{"formula": "MgO", "sg": "Fm-3m", "case": "temperature: 300", "experimental value": "thermal conductivity 36 W/(m K) (approximate value)", "xc": "Boltzmann equation in the hybrid HSE06", "Tr(κ_ph)/3 at room temperature at the HSE06 level [W/(m K)]": 54.2, "HSE06 Boltzmann-transport lattice thermal conductivity κ_l along the poorest-conducting direction at room temperature [W/(m K)]": 54.22, "κ_ph anisotropy ratio (max/min, 300 K, HSE06-BTE)": 1.00, "average phonon linewidth as a percentage of frequency at room temperature from a BTE calculation at the HSE06 level [%]": 0.80, "off-diagonal share of the lattice thermal conductivity at room temperature in an HSE06 BTE calculation [%]": 0.44}
{"formula": "Mg₂O₃Zn", "sg": "Immm", "case": "temperature: 300", "xc": "Boltzmann equation in the hybrid HSE06", "Tr(κ_ph)/3 at room temperature at the HSE06 level [W/(m K)]": 16.7, "HSE06 Boltzmann-transport lattice thermal conductivity κ_l along the poorest-conducting direction at room temperature [W/(m K)]": 15.15, "κ_ph anisotropy ratio (max/min, 300 K, HSE06-BTE)": 1.24, "average phonon linewidth as a percentage of frequency at room temperature from a BTE calculation at the HSE06 level [%]": 1.98, "off-diagonal share of the lattice thermal conductivity at room temperature in an HSE06 BTE calculation [%]": 3.24}
{"formula": "ScB3O6", "sg": "Ibam", "case": "temperature: 300", "xc": "Boltzmann equation in the hybrid HSE06", "Tr(κ_ph)/3 at room temperature at the HSE06 level [W/(m K)]": 6.44, "HSE06 Boltzmann-transport lattice thermal conductivity κ_l along the poorest-conducting direction at room temperature [W/(m K)]": 4.89, "κ_ph anisotropy ratio (max/min, 300 K, HSE06-BTE)": 1.92, "average phonon linewidth as a percentage of frequency at room temperature from a BTE calculation at the HSE06 level [%]": 2.32, "off-diagonal share of the lattice thermal conductivity at room temperature in an HSE06 BTE calculation [%]": 9.57}
{"formula": "CuInAl4S8", "sg": "F-43m", "case": "temperature: 300", "xc": "Boltzmann equation in the hybrid HSE06", "Tr(κ_ph)/3 at room temperature at the HSE06 level [W/(m K)]": 6.73, "HSE06 Boltzmann-transport lattice thermal conductivity κ_l along the poorest-conducting direction at room temperature [W/(m K)]": 6.73, "κ_ph anisotropy ratio (max/min, 300 K, HSE06-BTE)": 1.00, "average phonon linewidth as a percentage of frequency at room temperature from a BTE calculation at the HSE06 level [%]": 2.00, "off-diagonal share of the lattice thermal conductivity at room temperature in an HSE06 BTE calculation [%]": 6.13}
{"formula": "Al₄C₄Si", "sg": "Pnma", "case": "temperature: 300", "xc": "Boltzmann equation in the hybrid HSE06", "Tr(κ_ph)/3 at room temperature at the HSE06 level [W/(m K)]": 21.13, "average phonon linewidth as a percentage of frequency at room temperature from a BTE calculation at the HSE06 level [%]": 1.58, "off-diagonal share of the lattice thermal conductivity at room temperature in an HSE06 BTE calculation [%]": 3.53}
{"formula": "CuHg₂InS₄", "sg": "I-42m", "case": "temperature: 300", "xc": "Boltzmann equation in the hybrid HSE06", "Tr(κ_ph)/3 at room temperature at the HSE06 level [W/(m K)]": 1.91, "HSE06 Boltzmann-transport lattice thermal conductivity κ_l along the poorest-conducting direction at room temperature [W/(m K)]": 1.53, "κ_ph anisotropy ratio (max/min, 300 K, HSE06-BTE)": 1.37, "average phonon linewidth as a percentage of frequency at room temperature from a BTE calculation at the HSE06 level [%]": 4.04, "off-diagonal share of the lattice thermal conductivity at room temperature in an HSE06 BTE calculation [%]": 6.89}
{"formula": "AlAsO₃", "sg": "Pnma", "case": "temperature: 300", "xc": "Boltzmann equation in the hybrid HSE06", "Tr(κ_ph)/3 at room temperature at the HSE06 level [W/(m K)]": 4.99, "HSE06 Boltzmann-transport lattice thermal conductivity κ_l along the poorest-conducting direction at room temperature [W/(m K)]": 4.49, "κ_ph anisotropy ratio (max/min, 300 K, HSE06-BTE)": 1.19, "average phonon linewidth as a percentage of frequency at room temperature from a BTE calculation at the HSE06 level [%]": 3.30, "off-diagonal share of the lattice thermal conductivity at room temperature in an HSE06 BTE calculation [%]": 13.00}
{"formula": "LaInS3", "sg": "Pnma", "case": "temperature: 300", "xc": "Boltzmann equation in the hybrid HSE06", "Tr(κ_ph)/3 at room temperature at the HSE06 level [W/(m K)]": 1.73, "HSE06 Boltzmann-transport lattice thermal conductivity κ_l along the poorest-conducting direction at room temperature [W/(m K)]": 1.53, "κ_ph anisotropy ratio (max/min, 300 K, HSE06-BTE)": 1.35, "average phonon linewidth as a percentage of frequency at room temperature from a BTE calculation at the HSE06 level [%]": 3.57, "off-diagonal share of the lattice thermal conductivity at room temperature in an HSE06 BTE calculation [%]": 15.85}
{"formula": "ScCrTeO6", "sg": "P321", "case": "temperature: 300", "xc": "Boltzmann equation in the hybrid HSE06", "remark": "without scattering by spins", "Tr(κ_ph)/3 at room temperature at the HSE06 level [W/(m K)]": 13.46, "HSE06 Boltzmann-transport lattice thermal conductivity κ_l along the poorest-conducting direction at room temperature [W/(m K)]": 12.81, "κ_ph anisotropy ratio (max/min, 300 K, HSE06-BTE)": 1.08}
{"formula": "BeCdS₂", "sg": "I-42d", "case": "temperature: 300", "xc": "Boltzmann equation in the hybrid HSE06", "Tr(κ_ph)/3 at room temperature at the HSE06 level [W/(m K)]": 9.55, "HSE06 Boltzmann-transport lattice thermal conductivity κ_l along the poorest-conducting direction at room temperature [W/(m K)]": 7.88, "κ_ph anisotropy ratio (max/min, 300 K, HSE06-BTE)": 1.32, "average phonon linewidth as a percentage of frequency at room temperature from a BTE calculation at the HSE06 level [%]": 1.18, "off-diagonal share of the lattice thermal conductivity at room temperature in an HSE06 BTE calculation [%]": 1.36}
{"formula": "CaNaO₆TaTi", "sg": "P2₁", "case": "temperature: 300", "xc": "Boltzmann equation in the hybrid HSE06", "Tr(κ_ph)/3 at room temperature at the HSE06 level [W/(m K)]": 3.32, "HSE06 Boltzmann-transport lattice thermal conductivity κ_l along the poorest-conducting direction at room temperature [W/(m K)]": 3.23, "κ_ph anisotropy ratio (max/min, 300 K, HSE06-BTE)": 1.06, "average phonon linewidth as a percentage of frequency at room temperature from a BTE calculation at the HSE06 level [%]": 3.10, "off-diagonal share of the lattice thermal conductivity at room temperature in an HSE06 BTE calculation [%]": 23.38}
{"formula": "Sc2TiO5", "sg": "Cmcm", "case": "temperature: 300", "xc": "Boltzmann equation in the hybrid HSE06", "Tr(κ_ph)/3 at room temperature at the HSE06 level [W/(m K)]": 9.4, "HSE06 Boltzmann-transport lattice thermal conductivity κ_l along the poorest-conducting direction at room temperature [W/(m K)]": 8.73, "κ_ph anisotropy ratio (max/min, 300 K, HSE06-BTE)": 1.12, "mean fractional phonon linewidth ⟨Γ/ω⟩ at room temperature from HSE06 [%]": 2.5, "off-diagonal share of the lattice thermal conductivity at room temperature in an HSE06 BTE calculation [%]": 7.44}